r2SCAN+rVV10 predicts that the band of the torsion of CH3 bonded to N (mixed with the Hf-N stretch of N bonded to two C and Hf; one mode per cell) at the reacting site after the step N-H* + Hf(NEtMe)4 → N-Hf(NEtMe)3* + HNEtMe on alpha-cristobalite SiO2 (101) surface carrying 4.9 × 10¹⁴ NH2/cm² (cell area 1.6 nm²) (remark: one of several forms of this termination; the product may have lower forms) has a band composition (share of the assigned motion) of 38 %. r2SCAN+rVV10 predicts that the band of the skeletal bend at N bonded to two C and two Ru (mixed with the rock of CH3 bonded to N; the higher in wavenumber of 2 such; one mode per cell) at the reacting site after the step Ta(NMe2)5 → Ta(NMe2)4* + NMe2* on bare Ru(0001) (1.0 nm² cell) (remark: the product may have lower forms) has a band composition (share of the assigned motion) of 57 %.